double perovskite RhZnLa2O6, (010) face, 8.5 Å slab / DFT-PBEsol / density of states within about 0.2 eV of the Fermi level 0.459 states/eV per atom / spin polarisation near the Fermi level -67.71 % / largest spin moment on one atom 0.498 μB
Cu6BiO8 (Fm-3m), neutral Bi interstitial, 30-atom cell, from the pure elements / OFR2 (remark: doubtful: it includes the strain energy of another functional's geometry) / defect formation energy 1.08 eV
VIn2O5 (Cmcm), (001) face, 5.1 Å slab / r2SCAN+D3(BJ)-ATM / net moment 0.10 μB/atom
NiYP2 (I-4m2), (100) face, 5.7 Å slab / DFT (LDA) / density of states within about 0.2 eV of the Fermi level 0.573 states/eV per atom
ThSi2-type yttrium disilicide, Cd dopant on an Y site (CdY), substituted fraction x = 1/18 / BLYP / density of states within about 0.4 eV of the Fermi level 0.438 states/eV per atom
Al2Ga3N2As3 (R3m), (11-20) face, 3.7 Å slab / HSE03 / ionization energy 5.89 eV
Zn4Mg6Ba (P-6m2), neutral Mg self-interstitial (Mg_i), 33-atom supercell / DFT-HSE06 / density of states within about 0.4 eV of the Fermi level 0.319 states/eV per atom
osmium(IV) chloride (Cmmm) / DFT-PBEsol / largest spin moment on one atom 1.302 μB
Ga3AlIn6P10 (Pm) / SOGGA / energy of mixing from In3Al2P5 and In3Ga2P5 in the R3m structure 0.320 meV/atom
BiNiF6 (R-3), Zn substituting for Ni, 1 in 4 / DFT-HSE06 / density of states within about 0.4 eV of the Fermi level 0.041 states/eV per atom
Ti4Ta4W3 (C2/m), (110) surface, 4.5 Å film / DFT-PBEsol / surface energy 2.68 J/m2
Ni8AgCu4Sn3 (Pmmm) / DFT-PBEsol / density of states within about 0.4 eV of the Fermi level 0.476 states/eV per atom
Zr3IrN (Cmcm), Nb substituting for Zr (15-fold site), 1 in 18 / DFT-r2SCAN / lattice constant a 3.312 Å / lattice constant b 11.46 Å / lattice constant c 8.854 Å / mean distance from the doped site to its 2 nearest neighbours 2.248 Å / change in volume per atom -0.843 %
Mo2Ge3 (C2/m), neutral Ge vacancy (VGe) (site 3 of 3), 30-atom supercell / DFT-PBEsol / density of states within about 0.4 eV of the Fermi level 0.585 states/eV per atom
Ir3Ge (I4/mcm), neutral Ge vacancy (VGe), 32-atom supercell / rMS-RPBEl / density of states within about 0.4 eV of the Fermi level 0.825 states/eV per atom
HfAu3NaTe4 (P-43m), neutral Au vacancy (VAu), 36-atom supercell / DFT-PBEsol / calculated widest gap near the Fermi level 0.726 eV / calculated gap between filled and empty levels 0.000 eV
Ga2ScY2 (P4/mbm), Lu dopant on an Y site (LuY), substituted fraction x = 1/12 / PET-OMat-S (machine-learned potential) / substitution energy 0.12 eV
rock-salt yttrium(III) nitride, Si dopant on a N site (SiN), substituted fraction x = 1/27 / DFT-PBEsol (remark: doubtful: the moment doesn't fit the electron count, so bands are partly filled on this k-mesh) / net spin moment of the cell 1.222 μB / largest spin moment on one atom 0.372 μB
FrRbSb3 (Fmmm), neutral Rb-on-Fr antisite, 30-atom cell, from the pure elements / DFT-HSE06 / defect formation energy 0.03 eV
PtTe (R-3m), Ca substituting for Pt, 12.5% Ca / DFT (LDA) / density of states within about 0.4 eV of the Fermi level 0.489 states/eV per atom
PdNi5Ge3 (Amm2) / DFT-PBEsol / calculated band gap 0.00 eV
Ti3Sb (I4/mmm), Si substituting for Sb, 1 in 9 / DFT-PBEsol (remark: doubtful) / net spin moment of the cell 0.000 μB
Zn3Pd (Pm-3m), (111) face, 4.4 Å slab / DFT-r2SCAN / mean distance to the nearest neighbour 2.627 Å / distance between the film's outermost nuclei 2.544 Å / shortest distance between two atoms 2.627 Å
GaInS3 (P61) / r2SCAN+D3(BJ) / energy of formation -0.88 eV/atom
GdKTe4 (P4/nbm), (100) face, 13.5 Å slab / DFT-HSE06 / largest spin moment on one atom 7.102 μB
Ga2S3 (Cmc21), sheet, 1 layer / PET-OMAD-S+D3(BJ) (machine-learned potential) / cleavage energy 0.49 J/m2
zinc-blende CdSe (F-43m), Ge substituting for Cd, 1 in 16 / DFT-r2SCAN / lattice constant a 6.147 Å / mean distance from the doped site to its 4 nearest neighbours 2.704 Å / change in volume per atom 0.645 %
Al3In4P7 (R3m), neutral interstitial O atom (O_i), 42 atoms per supercell, pure elements as reference / SevenNet-l3i5 (machine-learned potential) / defect formation energy -2.19 eV
UNa2S3 (C2/m), (010) face, 5.9 Å slab / DFT-r2SCAN (remark: doubtful) / ionization energy 3.65 eV
Co3ZrSc2 (P4/mmm), (110) face, 8.8 Å slab / HSEsol / density of states within about 0.2 eV of the Fermi level 0.441 states/eV per atom / spin polarisation near the Fermi level 12.68 % / largest spin moment on one atom 1.675 μB
ω-titanium, substitutional Cr atom (CrTi) (11-fold site), substituted fraction x = 1/36 / DFT-r2SCAN / density of states within about 0.4 eV of the Fermi level 1.096 states/eV per atom
NbTaSrBa3O9 (P3m1) / SevenNet-l3i5 (machine-learned potential) (remark: doubtful: the cell and its end members may not have kept one structure) / energy of mixing from Ba3SrTa2O9 and Ba3SrNb2O9 in the P-3m1 structure -0.416 meV/atom